Calculated properties

r²SCAN predicts that a Ga atom (bonded to 4 O at 1.84 to 1.91 Å) in a-InGaZnO (In:Ga:Zn = 1:2:1) (non-defective cell, melt-quench realization 2) (remark: such values missed their lab check; a learned potential made the glass) has a ⁷¹Ga NMR quadrupolar coupling parameter C_Q of -13.4 MHz and an asymmetry parameter η of the electric field gradient tensor of 0.63.
HSE06 on r²SCAN geometries predicts that a Ga atom (bonded to 4 O; 3.78 Å from the defect) at an O vacancy holding one H (charge +1; as H on metal; the missing O was bonded to 1 Ga and 3 Zn; nearest metals Zn at 1.7 Å, Zn at 1.8 Å, Zn at 2.6 Å, Ga at 3.2 Å and Ga at 3.2 Å) in a-GaZnO (Ga:Zn = 1:1) (remark: such values missed their lab check; a learned potential made the glass; includes a lasting rearrangement of the glass; the sign means little, as η is near 1) has a ⁷¹Ga NMR quadrupolar coupling parameter C_Q of -28.6 MHz.
LAK on r²SCAN geometries predicts that a Ga atom (bonded to 4 O; 3.02 Å from the defect) at an O vacancy holding one H (charge +1; as H on metal; the missing O was bonded to 3 In; nearest metals In at 2.0 Å, In at 2.2 Å, In at 2.2 Å, Ga at 3.0 Å and Zn at 3.1 Å) in a-InGaZnO (In:Ga:Zn = 4:2:3) (remark: such values missed their lab check; a learned potential made the glass) has a ⁷¹Ga NMR quadrupolar coupling parameter C_Q of 13.0 MHz.
HSE06 on r²SCAN geometries predicts that a Ga atom (with a share of the trapped electrons; neighbours O at 1.88, 1.89 and 1.92 Å; nearest metal In at 2.74 Å; 1.74 Å from the defect) at an O vacancy (charge 0; the missing O was bonded to 1 In, 1 Ga and 2 Zn; nearest metals In at 1.7 Å, Ga at 1.7 Å, Zn at 2.4 Å, Zn at 2.8 Å and In at 3.6 Å) in amorphous InGaZnO4 (remark: such values missed their lab check; a learned potential made the glass) has a ⁷¹Ga NMR quadrupolar coupling parameter C_Q of -20.9 MHz and an asymmetry parameter η of the electric field gradient tensor of 0.87.
HSE06 on r²SCAN geometries gives a Ga atom (bonded to 4 O; 2.82 Å from the defect) at interstitial H (charge -1; as a hydroxyl; nearest metals Zn at 2.5 Å, In at 2.7 Å, Ga at 2.8 Å, In at 2.8 Å and In at 3.0 Å) in a-InGaZnO (In:Ga:Zn = 1:3:2) (remark: such values missed their lab check; a learned potential made the glass; metals trap two of the electrons, and in HSE06 such forms are almost never as stable as charge +1; includes a lasting rearrangement of the glass; the sign means little, as η is near 1) a ⁷¹Ga NMR quadrupolar coupling parameter C_Q of -14.1 MHz.
HSE06 on r²SCAN geometries predicts that a Ga atom (bonded to 4 O at 1.84 to 1.88 Å) (the higher in coupling of 2 such) in a-InGaO (In:Ga = 1:5) (non-defective cell, melt-quench realization 1) (remark: such values missed their lab check; a learned potential made the glass) has a ⁷¹Ga NMR quadrupolar coupling parameter C_Q of 27.4 MHz.
LAK on r²SCAN geometries gives a Ga atom (neighbours O at 1.82, 1.83, 1.86 and 1.92 Å; nearest metal Zn at 3.03 Å; 2.09 Å from the defect) at an O vacancy (charge +2; the missing O was bonded to 1 In, 2 Ga and 1 Zn; nearest metals Ga at 2.1 Å, Ga at 2.2 Å, In at 2.7 Å, Ga at 3.0 Å and Zn at 3.1 Å) in a-InGaZnO (In:Ga:Zn = 2:1:1) (remark: such values missed their lab check; a learned potential made the glass; includes a lasting rearrangement of the glass) a ⁷¹Ga NMR quadrupolar coupling parameter C_Q of 12.1 MHz and an asymmetry parameter η of the electric field gradient tensor of 0.55.
LAK on r²SCAN geometries predicts that a Ga atom (bonded to 4 O; 3.57 Å from the defect) at interstitial H (charge +1; as a hydroxyl; nearest metals Ga at 2.3 Å, Zn at 2.5 Å, Zn at 2.9 Å, In at 3.0 Å and In at 3.1 Å) in a-InGaZnO (In:Ga:Zn = 2:2:1) (remark: such values missed their lab check; a learned potential made the glass) has a ⁷¹Ga NMR quadrupolar coupling parameter C_Q of -12.1 MHz.
r²SCAN predicts that a Ga atom (bonded to 5 O; 3.74 Å from the defect) at interstitial H (charge -1; as a hydroxyl; nearest metals Zn at 2.5 Å, Ga at 2.5 Å, In at 2.7 Å, In at 2.8 Å and Ga at 3.0 Å) in a-InGaZnO (In:Ga:Zn = 3:2:1) (remark: such values missed their lab check; a learned potential made the glass; metals trap two of the electrons, and in HSE06 such forms are almost never as stable as charge +1) has a ⁷¹Ga NMR quadrupolar coupling parameter C_Q of -12.7 MHz and an asymmetry parameter η of the electric field gradient tensor of 0.23.
HSE06 on r²SCAN geometries gives a Ga atom (neighbours O at 1.93, 1.95, 1.98 and 2.02 Å; H at 1.56 Å; nearest metal Ga at 3.01 Å; 1.56 Å from the defect) at interstitial H (charge -1; as H on metal; nearest metals Ga at 1.6 Å, Zn at 2.5 Å, Ga at 2.7 Å, In at 2.9 Å and In at 3.3 Å) in a-InGaZnO (In:Ga:Zn = 1:4:1) (remark: such values missed their lab check; a learned potential made the glass; usually not the lowest form at this charge) a ⁷¹Ga NMR quadrupolar coupling parameter C_Q of -23.1 MHz and an asymmetry parameter η of the electric field gradient tensor of 0.56.
LAK on r²SCAN geometries gives a Ga atom (bonded to 4 O; 3.00 Å from the defect) at interstitial H (charge -1; as a hydroxyl; nearest metals In at 2.6 Å, Ga at 2.8 Å, Ga at 2.8 Å, In at 2.9 Å and Ga at 3.0 Å) in a-InGaO (In:Ga = 3:1) (remark: such values missed their lab check; a learned potential made the glass; it may ionize in a larger cell; metals trap two of the electrons, and in HSE06 such forms are almost never as stable as charge +1) a ⁷¹Ga NMR quadrupolar coupling parameter C_Q of 22.7 MHz.
LAK on r²SCAN geometries predicts that a Ga atom (bonded to 5 O; 3.57 Å from the defect) at an O vacancy (charge 0; the missing O was bonded to 3 Ga; nearest metals Ga at 1.5 Å, Ga at 1.7 Å, Ga at 2.2 Å, Ga at 3.3 Å and Ga at 3.5 Å) in am-Ga₂O₃ (remark: such values missed their lab check; a learned potential made the glass) has a ⁷¹Ga NMR quadrupolar coupling parameter C_Q of 8.2 MHz.
LAK on r²SCAN geometries predicts that a Ga atom (bonded to 4 O; 3.60 Å from the defect) at an O vacancy holding two H (charge +2; as one H on metal and a hydroxyl; the missing O was bonded to 3 In and 1 Ga; nearest metals In at 2.1 Å, Ga at 2.1 Å, In at 2.4 Å, In at 2.6 Å and In at 3.3 Å) in a-InGaO (In:Ga = 2:1) (remark: such values missed their lab check; a learned potential made the glass) has a ⁷¹Ga NMR quadrupolar coupling parameter C_Q of 19.6 MHz.
LAK on r²SCAN geometries gives a Ga atom (bonded to 4 O at 1.80 to 1.90 Å) (the lower in coupling of 2 such) in amorphous Ga-Zn oxide (Ga:Zn = 1:2) (defect-free, quenched sample 1) (remark: such values missed their lab check; a learned potential made the glass) a ⁷¹Ga NMR quadrupolar coupling parameter C_Q of 15.3 MHz.
r²SCAN gives a Ga atom (bonded to 4 O at 1.82 to 1.95 Å) in a-InGaZnO (In:Ga:Zn = 1:1:2) (non-defective cell, melt-quench realization 1) (remark: such values missed their lab check; a learned potential made the glass) a ⁷¹Ga NMR quadrupolar coupling parameter C_Q of -21.1 MHz and an asymmetry parameter η of the electric field gradient tensor of 0.71.
r²SCAN predicts that a Ga atom (bonded to 4 O at 1.83 to 1.89 Å) (the lower in coupling of 2 such) in a-GaZnO (Ga:Zn = 1:5) (non-defective cell, melt-quench realization 2) (remark: such values missed their lab check; a learned potential made the glass; the sign means little, as η is near 1) has a ⁷¹Ga NMR quadrupolar coupling parameter C_Q of -13.5 MHz and an asymmetry parameter η of the electric field gradient tensor of 0.99.